formula  symmetry  case  method  remark  result
Ag2InGaTe4  I-42m  -  PET-OMAD-S (machine-learned potential)  -  average volume per atom 31.6 Å^3/atom
MgHgZn2Te4  C2  -  HSE06  -  theoretical density 5.686 g/cm3; mean distance to the closest neighbouring atom 2.703 Å
Ba2Ca2SbBiSe  I4mm  -  r²SCAN  -  calculated direct band gap 0.865 eV
Fe5Co3NiPd  Cm  +1.5% uniaxial strain along [010], other dimensions held  EAM (force field)  -  ΔE vs. the undeformed cell 2.400 meV per atom; uniaxial stress (tension positive) 4.274 GPa
MnFe intermetallic  Cmmm  +1.2% biaxial strain in the (010) plane  PBEsol  doubtful  average volume per atom 10.5 Å^3/atom
TiNi3  Pmmn  at 15 GPa  LDA  doubtful: the average over energy may be far from the value at the Fermi level itself, and can even change the other way  electronic DOS in a window of about ±0.2 eV centered on the Fermi energy 0.451 states/eV per atom
Ag4HgGe2S7  Cc  -  PBEsol  -  CBM effective mass 0.09 m_e
Ga6SeTe8  P3m1  -  LDA  -  electronic DOS in a window of about ±0.4 eV centered on the Fermi energy 0.450 states/eV per atom